DFT results

Ge in place of one Rh atom 4.0 Å below the Rh(110) surface by BEEF-vdW on rescaled rev-vdW-DF2 geometries (remark: the same calculation in rev-vdW-DF2 missed its lab check on pure metals) => reaction energy ΔE for host + Ge(s) → Ge-substituted host + Rh(s) -0.84 eV, E<sub>segr</sub> from a like site at 5.2 Å depth to this site (negative if exothermic) -0.03 eV
one N atom filling a single Ti vacancy 1.8 Å beneath the Si-terminated (111) facet of TiSi<sub>2</sub> (C54), cell edges a₀ < b₀ < c₀, N sits off the site in the optimized structure by BEEF-vdW on rescaled rev-vdW-DF2 geometries (remark: the same calculation in rev-vdW-DF2 missed its lab check on pure metals; the clean surface is partly reconstructed; metastable, as the impurity lies over 1 eV lower away from the site) => substitutional incorporation energy (N source: gaseous NH<sub>3</sub> minus 3/2 H<sub>2</sub>, Ti sink: crystalline Ti) 4.45 eV, E<sub>segr</sub> from a like site at 4.7 Å depth to this site (negative if exothermic) -0.11 eV
I_Co defect 3.8 Å beneath the Co/Si-terminated (110) surface of CoSi<sub>2</sub> by rev-vdW-DF2 (remark: this method missed its lab check on pure metals) => energy to replace cobalt with iodine, using ferromagnetic solid cobalt and gas-phase HI minus ½ H<sub>2</sub> as reservoirs 4.81 eV
Cu at an Zr site in a-Zr<sub>41</sub>Si<sub>11</sub>N<sub>48</sub>, averaged over sites by PBEsol on r2SCAN geometries (remark: not checked against measurements; a learned potential made the glass) => substitution energy relative to bulk Cu and bulk Zr 3.72 eV
single H_Si defect 0.5 Å beneath the Si-terminated t-WSi<sub>2</sub>(112) surface, H sits at the side of the vacancy, whose formation is included by rev-vdW-DF2 (remark: this method missed its lab check on pure metals; a whole plane shifted sideways, so it may depend on the slab's size) => substitution energy (H taken from gaseous ½ H2, Si returned to solid Si) 0.72 eV, E<sub>segr</sub> from a like site at 4.4 Å depth to this site (negative if exothermic) -1.49 eV
Cl in place of one Ru atom 4.2 Å below the Ru(0001) surface by RPBE on rescaled rev-vdW-DF2 geometries (remark: the same calculation in rev-vdW-DF2 missed its lab check on pure metals) => substitution energy ΔE<sub>sub</sub> (Cl source: HCl gas minus 0.5 H<sub>2</sub>, Ru sink: solid Ru) 4.83 eV
substitutional Ag at the Nb site 4.1 Å below the Si-terminated NbSi<sub>2</sub>(10-12) surface by RPBE on rescaled rev-vdW-DF2 geometries (remark: the same calculation in rev-vdW-DF2 missed its lab check on pure metals) => reaction energy ΔE for host + Ag(s) → Ag-substituted host + Nb(s) 3.56 eV
single ruthenium atom substituted into the copper lattice 5.4 Å beneath the (100) face by RPBE on rescaled rev-vdW-DF2 geometries (remark: the same calculation in rev-vdW-DF2 missed its lab check on pure metals) => reaction energy ΔE for host + Ru(s) → Ru-substituted host + Cu(s) 0.93 eV
Ni-terminated δ-Ni<sub>2</sub>Si(100) with C substituted for one Si atom 0.6 Å below the surface, crystal axes b, a, c in order of increasing length by r2SCAN+rVV10 on rescaled rev-vdW-DF2 geometries (remark: the same calculation in rev-vdW-DF2 missed its lab check on pure metals; the clean slab may be magnetic) => reaction energy for C substitution on the Si site, consuming CH<sub>4</sub>(g) and producing 2 H<sub>2</sub>(g) and Si(s) 3.78 eV
single Br_Al defect 4.0 Å beneath the Al-terminated Al<sub>3</sub>Ta(110) surface by BEEF-vdW on rescaled rev-vdW-DF2 geometries (remark: the same calculation in rev-vdW-DF2 missed its lab check on pure metals) => substitution energy ΔE<sub>sub</sub> (Br source: HBr gas minus 0.5 H<sub>2</sub>, Al sink: solid Al) 4.25 eV
single zinc atom substituted into the molybdenum lattice 2.1 Å beneath the (110) face by RPBE on rescaled rev-vdW-DF2 geometries (remark: the same calculation in rev-vdW-DF2 missed its lab check on pure metals) => reaction energy ΔE for host + Zn(s) → Zn-substituted host + Mo(s) 0.67 eV, E<sub>segr</sub> from a like site at 4.4 Å depth to this site (negative if exothermic) 0.14 eV
substitutional Sb at the Si site 1.4 Å below the Si-terminated (011) surface of MnP-type RhSi, shortest axis b, longest axis c, antimony relaxes out of the lattice site by r2SCAN+rVV10 on rescaled rev-vdW-DF2 geometries (remark: the same calculation in rev-vdW-DF2 missed its lab check on pure metals) => substitutional incorporation energy (Sb source: gaseous SbH<sub>3</sub> minus 3/2 H<sub>2</sub>, Si sink: crystalline Si) -0.51 eV, E<sub>segr</sub> from a like site at 4.2 Å depth to this site (negative if exothermic) -0.55 eV
substitutional Ti at the Ru site 1.3 Å below the Al-terminated RuAl(100) surface by r2SCAN+rVV10 on rescaled rev-vdW-DF2 geometries (remark: the same calculation in rev-vdW-DF2 missed its lab check on pure metals) => reaction energy ΔE for host + Ti(s) → Ti-substituted host + Ru(s) 0.71 eV, E<sub>segr</sub> from a like site at 4.3 Å depth to this site (negative if exothermic) 0.87 eV
single Al_Si defect 1.5 Å beneath the Si-terminated IrSi(011) surface, crystal axes b, a, c in order of increasing length by RPBE on rescaled rev-vdW-DF2 geometries (remark: the same calculation in rev-vdW-DF2 missed its lab check on pure metals) => reaction energy ΔE for host + Al(s) → Al-substituted host + Si(s) 0.32 eV, E<sub>segr</sub> from a like site at 4.5 Å depth to this site (negative if exothermic) 0.04 eV
Cu in place of one Co atom in the top plane of the ferromagnetic Co(0001) surface by RPBE on rescaled rev-vdW-DF2 geometries (remark: the same calculation in rev-vdW-DF2 missed its lab check on pure metals) => E<sub>sub</sub> (Cu from Cu(s), Co to FM Co(s)) 0.11 eV, E<sub>segr</sub> from a like site at 4.0 Å depth to this site (negative if exothermic) -0.34 eV
Be on W's site in amorphous W2N, mean over sites by RPBE on r2SCAN geometries (remark: not checked against measurements; a learned potential made the glass) => substitution energy relative to bulk Be and bulk W -0.12 eV
single P_Si defect 0.4 Å beneath the Si-terminated ZrSi<sub>2</sub>(021) surface, axes c < a < b by rev-vdW-DF2 (remark: this method missed its lab check on pure metals) => substitutional incorporation energy (P source: gaseous PH<sub>3</sub> minus 3/2 H<sub>2</sub>, Si sink: crystalline Si) -1.32 eV, E<sub>segr</sub> from a like site at 5.3 Å depth to this site (negative if exothermic) -0.70 eV
Ge_Ni defect 4.0 Å beneath the Ni/Si-terminated (111) surface of NiSi, crystal axes b, a, c in order of increasing length by RPBE on rescaled rev-vdW-DF2 geometries (remark: the same calculation in rev-vdW-DF2 missed its lab check on pure metals) => E<sub>sub</sub> (Ge from Ge(s), Ni to FM Ni(s)) 2.87 eV
single tantalum atom substituted into the palladium lattice 2.3 Å beneath the (111) face by r2SCAN+rVV10 on rescaled rev-vdW-DF2 geometries (remark: the same calculation in rev-vdW-DF2 missed its lab check on pure metals) => reaction energy ΔE for host + Ta(s) → Ta-substituted host + Pd(s) -3.53 eV, E<sub>segr</sub> from a like site at 4.5 Å depth to this site (negative if exothermic) -0.30 eV
single P_Sc defect 4.8 Å beneath the Sc-terminated ScSi(010) surface, axes c < a < b, P relaxes off the site by rev-vdW-DF2 (remark: this method missed its lab check on pure metals) => substitutional incorporation energy (P source: gaseous PH<sub>3</sub> minus 3/2 H<sub>2</sub>, Sc sink: crystalline Sc) 2.62 eV
Au at an Ti site in a-Ti<sub>42</sub>C<sub>17</sub>N<sub>41</sub>, averaged over sites by DFT-r2SCAN (remark: not checked against measurements; a learned potential made the glass) => substitution energy relative to bulk Au and bulk Ti 5.41 eV
substitutional copper impurity on a host site 4.6 Å below the stepped (211) face of iridium by BEEF-vdW on rescaled rev-vdW-DF2 geometries (remark: the same calculation in rev-vdW-DF2 missed its lab check on pure metals) => reaction energy ΔE for host + Cu(s) → Cu-substituted host + Ir(s) 0.56 eV
substitutional Mg at the Sc site 4.9 Å below the Al/Sc-terminated Al<sub>3</sub>Sc(111) surface by rev-vdW-DF2 (remark: this method missed its lab check on pure metals) => reaction energy ΔE for host + Mg(s) → Mg-substituted host + Sc(s) 2.16 eV
substitutional Ni at the Ti site 4.0 Å below the Al-terminated Al<sub>3</sub>Ti(110) surface by rev-vdW-DF2 (remark: this method missed its lab check on pure metals) => ΔE<sub>subst</sub> with ferromagnetic Ni(s) as source and Ti(s) as sink 0.84 eV
single Ru_Si defect 4.4 Å beneath the Si-terminated t-MoSi<sub>2</sub>(112) surface, structural relaxation displaces ruthenium from the site by RPBE on rescaled rev-vdW-DF2 geometries (remark: the same calculation in rev-vdW-DF2 missed its lab check on pure metals) => reaction energy ΔE for host + Ru(s) → Ru-substituted host + Si(s) 2.42 eV
Si at an Ta site in a-Cu<sub>50</sub>Ta<sub>50</sub>, averaged over sites by DFT-r2SCAN (remark: not checked against measurements; a learned potential made the glass; only 2 sites gave a value) => substitution energy relative to bulk Si and bulk Ta -0.58 eV
Mo at an Ru site in a-Ru<sub>50</sub>Zr<sub>50</sub>, averaged over sites by DFT-r2SCAN (remark: not checked against measurements; a learned potential made the glass) => substitution energy relative to bulk Mo and bulk Ru 1.33 eV
single C_Si defect 3.1 Å beneath the Si-terminated PtSi(011) surface, shortest axis b, longest axis c, carbon relaxes out of the lattice site by BEEF-vdW on rescaled rev-vdW-DF2 geometries (remark: the same calculation in rev-vdW-DF2 missed its lab check on pure metals) => reaction energy for C substitution on the Si site, consuming CH<sub>4</sub>(g) and producing 2 H<sub>2</sub>(g) and Si(s) 5.09 eV, E<sub>segr</sub> from a like site at 5.1 Å depth to this site (negative if exothermic) 0.40 eV
single Sb_Si defect 3.0 Å beneath the Si-terminated NiSi<sub>2</sub>(111) surface by BEEF-vdW on rescaled rev-vdW-DF2 geometries (remark: the same calculation in rev-vdW-DF2 missed its lab check on pure metals) => substitutional incorporation energy (Sb source: gaseous SbH<sub>3</sub> minus 3/2 H<sub>2</sub>, Si sink: crystalline Si) 0.38 eV, E<sub>segr</sub> from a like site at 4.6 Å depth to this site (negative if exothermic) -0.03 eV
CsCl-type RuSi(110) slab with one W-for-Ru substitution 0.2 Å below its Ru/Si-terminated surface by r2SCAN+rVV10 on rescaled rev-vdW-DF2 geometries (remark: the same calculation in rev-vdW-DF2 missed its lab check on pure metals) => reaction energy ΔE for host + W(s) → W-substituted host + Ru(s) 1.84 eV, E<sub>segr</sub> from a like site at 4.2 Å depth to this site (negative if exothermic) -0.18 eV
single hafnium atom substituted into the titanium lattice 2.2 Å beneath the (0001) face by r2SCAN+rVV10 on rescaled rev-vdW-DF2 geometries (remark: the same calculation in rev-vdW-DF2 missed its lab check on pure metals; magnetic, but relaxed without spin) => reaction energy ΔE for host + Hf(s) → Hf-substituted host + Ti(s) 0.19 eV
B in place of one Ta atom 3.7 Å below the N-terminated ε-TaN(10-11) surface, B relaxes off the site by RPBE on rescaled rev-vdW-DF2 geometries (remark: the same calculation in rev-vdW-DF2 missed its lab check on pure metals) => substitutional incorporation energy (B source: gaseous BH<sub>3</sub> minus 3/2 H<sub>2</sub>, Ta sink: crystalline Ta) 3.35 eV